First-principles data

## Al5InP4As2 in Cm
PBE0@PBE results
theoretical direct band gap: 3.185 eV

## Hf4S7Se in P3m1
PBE0@PBE results
theoretical direct band gap: 3.022 eV

## La2ScAlO6 in R-3
rSCAN results
volume: 12.0 Å3/atom

## CaAgZn intermetallic in C2/m, +1.5% biaxial strain in the (001) plane, other dimensions held
GGA-PBEsol results
nearest-neighbor distance averaged over all atoms: 2.808 Å
shortest bond length from Ca to its first coordination sphere: 3.151 Å
longest Ca–neighbour distance in the first coordination sphere: 3.873 Å

## TiMoCo6 intermetallic in P4/mmm
GGA-PBE results
volume: 11.4 Å3/atom

## niobium zirconium oxide (NbZr2O6) in P-3m1, +2.4% biaxial strain in the (0001) plane
WC results
E_strain: 10.30 meV atom⁻¹
average in-plane normal stress (+ tensile, − compressive): 6.241 GPa

## wurtzite zinc telluride in P63mc
DFT-LDA results
crystallographic density D_x: 5.909 g/cm^3
nearest-neighbor distance averaged over all atoms: 2.601 Å
lattice parameter a: 4.236 Å
lattice parameter c: 6.979 Å
mean Te-site bond distance (CN = 4): 2.602 Å
lab value: a = 4.31, c = 7.09 Å (wurtzite, 298 K); ZnTe (F-43m): density = 5.636 g/cm³ (300 K)

## manganese lead oxide (Mn4PbO8) in C2/m
PBE+U results
formation energy from the elements: -1.72 eV atom⁻¹

## SnGeTe4 in Cmc21, +1.5% biaxial strain in the (010) plane
LDA (VWN) results
average DOS within approximately ±0.4 eV of the Fermi level: 0.467 states/eV per atom

## HfTiBr5Cl3 in P1, -3% biaxial strain in the (001) plane
PBE+D3(BJ) results
E_strain: 5.872 meV atom⁻¹
average in-plane normal stress (+ tensile, − compressive): -1.050 GPa

## zirconium tetrachloride in P2/c
PBE+D3(BJ) results
theoretical band-gap energy: 3.59 eV

## Mg2ZrSiO6 in R3
GGA-PBE results
remark: doubtful
m_h* (harmonic average over directions): 2.575 m0

## Mn2PdSSe2 in P3m1
r²SCAN results
average DOS within approximately ±0.2 eV of the Fermi level: 0.226 states/eV per atom
near-E_F spin polarization: 94.65 %
maximum local spin moment: 4.154 μ_B

## Sn2GeTe3 in P-3m1, +2% biaxial strain in the (0001) plane
GGA-PBEsol results
lattice parameter a: 4.408 Å
lattice parameter c: 10.59 Å
crystallographic density D_x: 6.458 g/cm^3
nearest-neighbor distance averaged over all atoms: 3.074 Å
shortest bond length from Te to its first coordination sphere: 3.003 Å
longest Te–neighbour distance in the first coordination sphere: 3.147 Å

## molybdenum titanium nitride (Mo2Ti3N5) in Immm
DFT-LDA results
remark: doubtful: it includes the strain energy of another functional's geometry
formation energy from the elements: -1.54 eV atom⁻¹

## cadmium mercury zinc telluride (Cd3Hg2Zn2Te7) in R3m, +0.75% biaxial strain in the (0001) plane
GGA-PBE results
lattice strain perpendicular to the (0001) planes: -0.526 %

## CdAgZn2 intermetallic in Fm-3m, on the lattice of MgAgZn2
DFT-LDA results
average DOS within approximately ±0.2 eV of the Fermi level: 0.179 states/eV per atom
mean carrier speed at the Fermi energy: 15.69 10⁵ m/s

## In3GaSe3S in P3m1
PBE+D3(BJ) results
remark: without LO-TO splitting
highest Γ-point phonon frequency: 275 cm-1

## TaW2Nb2 intermetallic in I4/mmm
r²SCAN results
average DOS within approximately ±0.2 eV of the Fermi level: 0.840 states/eV per atom

## chalcopyrite copper indium diselenide
r²SCAN results
remark: doubtful: so small a gap may close between the k-points
theoretical band-gap energy: 0.03 eV
lab value: band gap = 1.06 eV (0 K)

## La4Ni3Sn8 in Pmm2
GGA-PBE results
formation energy from the elements: -0.66 eV atom⁻¹

## scandium niobium selenide (ScNbSe3) in R-3, on the lattice of ScNbTe3
WC results
theoretical band-gap energy: 0.00 eV

## CoFe intermetallic in Cmmm
GGA-PBE results
average DOS within approximately ±0.2 eV of the Fermi level: 0.862 states/eV per atom
mean carrier speed at the Fermi energy: 3.685 10⁵ m/s
near-E_F spin polarization: -63.09 %
maximum local spin moment: 2.566 μ_B
lab value: CoFe (Pm-3m): ordered moment = 2.9 μB (for Fe, ordered alloy, neutron diffraction and magnetometer)

## cesium scandium molybdate in P-3m1, -0.5% uniaxial strain along [1-100]
GGA-PBE results
lattice parameter a: 5.861 Å
lattice parameter c: 8.412 Å
crystallographic density D_x: 3.291 g/cm^3
nearest-neighbor distance averaged over all atoms: 1.931 Å
shortest bond length from Sc to its first coordination sphere: 2.100 Å
longest Sc–neighbour distance in the first coordination sphere: 2.104 Å

## Mg2H2GeO5 in Imm2, +4.5% shear strain between [010] and [001]
PBE0@PBE results
remark: doubtful: the cell may not be fully relaxed
theoretical band-gap energy: 6.32 eV

## alpha-lithium aluminate in R-3m, -2.4% biaxial strain in the (0001) plane
DFT-LDA results
mean clamped-ion dielectric constant: 3.083
long-wavelength refractive index n_∞ averaged over polarisation directions: 1.756
n_e − n_o: -0.034
lab value: unstrained LiAlO2 (phase not stated): refractive index = 1.606 (at 589 nm, along c)

## HfCrNO in R3m, on the lattice of HfTiNO
GGA-PBE results
average DOS within approximately ±0.2 eV of the Fermi level: 0.535 states/eV per atom
mean carrier speed at the Fermi energy: 2.778 10⁵ m/s
near-E_F spin polarization: 5.36 %
maximum local spin moment: 2.131 μ_B

## lithium gallium selenide in Ima2
SevenNet-l3i5 (machine-learned potential) results
formation energy from the elements: -0.85 eV atom⁻¹

## indium scandium oxide (InScO3) in R3c
GGA-PBEsol results
volume: 12.2 Å3/atom

## Zn4HfSiO8 in I-4
r²SCAN results
crystallographic density D_x: 5.689 g/cm^3
nearest-neighbor distance averaged over all atoms: 1.832 Å
lattice parameter a: 7.154 Å
lattice parameter c: 6.799 Å
mean Hf-site bond distance (CN = 4): 1.932 Å

## RbAu4In6 intermetallic in P-6m2
LDA (VWN) results
average DOS within approximately ±0.4 eV of the Fermi level: 0.339 states/eV per atom

## yttrium gallium nitride (Y2GaN3) in P3m1, on the lattice of In2GaN3
AM05 results
m_h* (harmonic average over directions): 2.221 m0